## LaPd5 (space group P6/mmm), +3% biaxial strain in the (0001) plane, other dimensions held
DFT (PBE) results
density of states N(E) averaged over approximately EF ± 0.2 eV: 0.911 states/eV per atom
elastic strain energy: 27.41 meV per atom
avg. in-plane stress (+ = tension): 7.129 GPa

## CoRh (space group R3̄m, rhombohedral)
DFT (PBE) results
net magnetization: 1.13 μB per atom

## Ir₄Co₃SrO₁₂ (space group Im3̄, cubic)
PBE+U results
net magnetization: 0.26 μB per atom

## CrCaLiF₆ (space group P3̄1c, trigonal), +4.5% shear strain between [1-100] and [0001]
PET-OMat-S+D3(BJ) (machine-learned potential) results
elastic strain energy: 3.731 meV per atom
shear stress: 2.107 GPa

## MnRuO₄ (space group Cmmm, orthorhombic)
r2SCAN meta-GGA results
density of states N(E) averaged over approximately EF ± 0.2 eV: 0.620 states/eV per atom
spin polarization near the Fermi level: -14.15 %
maximum spin magnetic moment on a single atom: 2.778 Bohr magnetons

## SrMg2N2 (space group P-3m1), -2.4% biaxial strain in the (0001) plane
DFT-LDA results
theoretical energy band gap: 1.72 eV

## Na4RuPtSb4 (space group C2/m), +2.25% uniaxial strain along [010]
r²SCAN+rVV10 results
density of states N(E) averaged over approximately EF ± 0.2 eV: 0.339 states/eV per atom
elastic strain energy: 2.676 meV per atom
uniaxial stress (tension positive): 1.353 GPa

## MgZn2Te3 (space group P63mc), on the lattice of CdZn2Te3
HSE06@PBE results
theoretical energy band gap: 2.22 eV

## beta-TaNO
PBE0@PBE results
theoretical energy band gap: 3.97 eV
experiment: band gap 2.5 eV

## GaBiO₃ (space group C2/m, monoclinic)
DFT (PBE) results
lattice constant a: 12.39 Å
unit-cell parameter b: 3.238 Å
cell parameter along the c axis: 7.172 Å
mass per unit volume: 7.839 g cm⁻³
average distance from each atom to its closest neighbor: 2.052 Å
angle β between the conventional lattice vectors a and c: 105.9 degrees

## Ru₂TiTa (space group P4/mmm, tetragonal), +4.5% shear strain between [110] and [001]
DFT-LDA results
remark: doubtful
density of states N(E) averaged over approximately EF ± 0.2 eV: 0.904 states/eV per atom

## hcp yttrium, +1.2% biaxial strain in the (0001) plane
r2SCAN meta-GGA results
theoretical energy band gap: 0.00 eV
experiment: unstrained Y (α, P63/mmc): band gap 0 eV (a metal, no gap)

## Cu₂Si (space group P6₃/mmc, hexagonal), at 6 GPa
DFT (PBE) results
V/N: 12.2 Å^3/atom

## TiSiC2 (space group Pm)
PET-OMat-S (machine-learned potential) results
B0: 176 GPa

## SiGe (space group Cm, monoclinic), +3.6% biaxial strain in the (001) plane, other dimensions held
DFT (PBEsol) results
avg. in-plane stress (+ = tension): 6.072 GPa

## Mg2Zn3O5 (space group R3m), at 6 GPa
DFT (PBE) results
harmonic average of the effective mass of holes over crystal directions: 0.844 m0